Q: What does RPBE on rescaled r2SCAN geometries give for a free-standing 0.63 nm thick (110) film of RuAl (space group Pm-3m) (3 atomic layers, with 7.9 F atoms/nm² adsorbed in an ordered layer on the top face) (remark: this method missed its lab check on elements' work functions)?
A: The average work function of the top and bottom surfaces is 4.81 eV.

Task: estimate the r2SCAN+rVV10 result for an inhibitor layer of hexafluoroacetylacetone (enol) (bound by Hhfac + OH* → C5HO2F6* + H2O) on a-SiO$_2$ (4.1 OH/nm²) (supercell area of 1.45 nm²) (remark: this method missed its lab check on layers' densities and losses; one patch of a glass that a learned potential made; the full layer is unfavourable at 200 °C and 100 Pa; the slab has a lower form; this layer may not form).
Answer: incremental reaction energy per molecule from 2.1 to 2.8 molecules per nm² 0.46 eV and incremental reaction energy per molecule from 2.8 to 3.4 molecules per nm² 0.83 eV

Q: What does HSE06 on r2SCAN geometries give for an O atom (neighbours Ga at 1.94 Å (which has 4 O), In at 2.10 Å (4 O), In at 2.11 Å (5 O); 3.02 Å from the defect) at an O vacancy (charge +1; the missing O was bonded to 3 In; nearest metals In at 1.8 Å, In at 2.0 Å, In at 2.2 Å, Zn at 3.2 Å and Zn at 3.4 Å) in amorphous InGaZnO$_4$ with a low mass density of 4.75 g cm⁻³ (remark: not checked against measurements; a learned potential made the glass; this form is never the stable one in HSE06)?
A: The A$_{iso}$(¹⁷O) is -67.6 MHz, the ¹⁷O hyperfine tensor eigenvalue closest to zero is -54.9 MHz, the ¹⁷O hyperfine tensor eigenvalue of second-largest magnitude is -55.6 MHz and the largest-magnitude principal value of the ¹⁷O hyperfine tensor is -92.2 MHz.

Task: estimate the scalar-relativistic r2SCAN result for the Kr + Bi system (two neutral atoms in free space) (head-on impact, CM-frame energies, lowest electronic state obtained) (remark: not checked against measurements).
Answer: closest-approach distance at 300 eV 0.985 angstrom, closest-approach distance at 1000 eV 0.727 angstrom and closest-approach distance at 3000 eV 0.526 angstrom

Task: estimate the DFT-r2SCAN result for the Σ49 (9-14)[11-2] symmetric tilt grain boundary in bcc Mo.
Answer: largest interstitial site radius, taken to the nearest atomic centre rather than the atom's surface 2.25 angstrom

Q: What does r2SCAN+rVV10 give for the reaction Si-CH3 + H2O → Si-OH + CH4 of one molecule with one Si-CH3 bond in organosilicate glass (SiCOH) with two methyl groups to three Si (modelled as Si27C18O45H54) (at one 1.84 Å bond picked as typical, with the attacked Si bonded to 3 O and 1 C, and the leaving C to 3 H and 1 Si at angles of 110°, 111° and 111° to the bond) (remark: this method missed its lab check on reaction energies; the glass is a bond-switching model)?
A: The reaction Gibbs energy including by-product desorption to the gas phase at 25 °C and 1 bar of each gas is -1.07 eV, the reaction Gibbs energy including by-product desorption to the gas phase at 400 °C and 1 bar of each gas is -0.99 eV and the reaction Gibbs energy including by-product desorption to the gas phase at 900 °C and 1 bar of each gas is -0.86 eV.

Task: estimate the PBE0-D3(BJ) result for gaseous Cu(hfac)2(CO) (hfac: hexafluoroacetylacetonato).
Answer: total dipole moment 0.86 D, HOMO energy level -8.03 eV, computed H-L gap 4.78 eV, zero-point energy (ZPE) 371.5 kJ/mol, standard molar entropy at 298 K 800 J/(mol K) and harmonic frequency of the strongest IR band 1240 cm⁻¹

Task: estimate the r2SCAN+rVV10 result for SiMe3(OMe) adsorbed on amorphous Si2N2O with 1.7 NH2, 3.4 OH and 3.4 NH per nm² (intact molecule, surface coverage 0.85 nm^-2) (remark: one small patch, and a learned potential made the glass; the surface is metastable, as it has a lower form).
Answer: shortest H···O hydrogen-bond distance (surface O-H donor) 1.85 angstrom, largest Δr(Si–O) upon adsorption 0.025 angstrom and largest Δr(C–O) upon adsorption 0.017 angstrom

Q: What does ωB97M-V//ωB97X-D3(BJ) give for gaseous MoH2Cl2 (name: dichlorodihydridomolybdenum)?
A: The Mo 4d AO contribution to the ionized MO (vertical ionization) is 71 %, the Cl 3p AO contribution to the ionized MO (vertical ionization) is 26 % and the rms radius of the orbital vacated by ionization without geometry relaxation is 1.5 angstrom.

Task: estimate the transition-state theory on rev-vdW-DF2//r2SCAN+rVV10 result for the reaction Ru(C6H6)(chd) → C12H13Ru* + H* (by C-H scission; Ru(C6H6)(chd) = (benzene)(1,3-cyclohexadiene)ruthenium) on amorphous MoO$_3$ surface bearing 4.1 OH groups per square nanometer, a model of the native oxide on Mo metal (at a gas pressure of 10 Pa, in a 1.46 nm² simulation cell) (remark: this method missed its lab check on sticking probabilities; a by-product's leaving isn't counted; a lower path may exist; an upper limit; its electronic state is in doubt; one patch of a glass that a learned potential made; the product can fall back, so it assumes a further step that takes 1 s; with estimated vibrations).
Answer: log10 of the net turnover frequency in s⁻¹ at 150 °C, neglecting competing reactions -9.3, log10 of the net turnover frequency in s⁻¹ at 250 °C, neglecting competing reactions -9.5, log10 of the net turnover frequency in s⁻¹ at 350 °C, neglecting competing reactions -10.3 and log10 of the net turnover frequency in s⁻¹ at 450 °C, neglecting competing reactions -11.0

Q: What does B2GP-PLYP-D3(BJ)//ωB97X-D3(BJ) give for gaseous ZrH (name: zirconium monohydride) (remark: not checked against measurements; spin-contaminated)?
A: The first VDE of the corresponding monoanion is 0.71 eV.

Task: estimate the r2SCAN on HSE06 geometries result for the complex formed by a C dopant on a Si site and an O interstitial in beta-silicon nitride (charge -1, spin 1/2, about C1 symmetry, nucleus: N with 3 Si at 1.72 to 1.76 Å, 2.92 Å from the atom with the most spin) (remark: this charge is never the stable one; in a test radical the isotropic part was over 25% off the all-electron value).
Answer: a$_{iso}$(¹⁴N) 4.24 MHz and ¹⁴N anisotropic hyperfine constant b (A∥ = a + 2b) 3.21 MHz